## cubic BN, Si-vacancy pair (Si_B–V_N), charge 0, spin 1, about C3v symmetry, nucleus: N with 4 B at 1.56 to 1.58 Å, 3.39 Å from the atom with the most spin, mean of 3 alike
HSE06 results
isotropic ¹⁴N hfcc: -0.87 MHz
axial part b of the ¹⁴N hyperfine interaction (A∥ = a_iso + 2b): 0.38 MHz
Voronoi spin population of the atom: 0.003 electrons
s-orbital spin population in the atom's PAW sphere: -0.001 electrons

## cubic SiC in #216, interstitial Si at the Si core of the 90° Shockley partial, Burgers vector 1/6⟨112⟩, line along ⟨110⟩, glide plane (111), core structure: glide set, with the double-period reconstruction, one defect per 12.3 Å of line
r²SCAN results
remark: this method missed its lab check in Si; the core shifts or is rebuilt, so it depends on the defects' spacing; an electronic state is unsure
defect–dislocation interaction energy at EF = Eg/2 above the VBM, attraction counted as positive, charge +2 at the core and +3 in bulk: 3.39 eV
segregation energy to the dislocation for charge state +2, sign chosen so that positive means attraction: 3.81 eV
segregation energy to the dislocation for charge state +1, sign chosen so that positive means attraction: 4.00 eV
segregation energy to the dislocation for charge state 0, sign chosen so that positive means attraction: 4.18 eV